{"compound": "cubic O3PbPt", "space_group": "Fd-3m, cubic", "method": "r²SCAN", "formation energy [eV/atom]": -0.8}
{"compound": "TiWC2", "space_group": "P63/mmc", "method": "r²SCAN", "formation energy [eV/atom]": -0.6}
{"compound": "Ba2FeCoZn2As4", "space_group": "P-4m2", "method": "r²SCAN", "formation energy [eV/atom]": -0.7}
{"compound": "monoclinic CaO2Tl2", "space_group": "Cm, monoclinic", "system": "no spin", "method": "r²SCAN", "formation energy [eV/atom]": -1.5}